Computed values

Within r2SCAN, La8MgGa2 (Immm) is found to have a mean Bader effective charge Q_B of La of 0.48 e, a mean Bader effective charge Q_B of Mg of -0.58 e and a mean Bader effective charge Q_B of Ga of -1.64 e.